Within HSE, Zr on Si's site next to interstitial H in alpha-quartz SiO2 [P3221] (net spin 1 μB at charge 0 and 0 μB at charge -1, in a metastable form at charge -1) (remark: one charge is never the lowest (negative U); one vibration describes it poorly; such values missed their lab check) is found to have a SHR in charge state 0, from the geometry of charge state -1 of 62, an effective harmonic phonon energy of the q = 0 potential energy curve in the 0/-1 configuration coordinate diagram of 45 meV, a SHR in charge state -1, from the geometry of charge state 0 of 62, an effective harmonic phonon energy of the q = -1 potential energy curve in the 0/-1 configuration coordinate diagram of 42 meV and a spectral width of the emission at T = 0 K (h⁺ capture, initial q = -1) of 0.53 eV.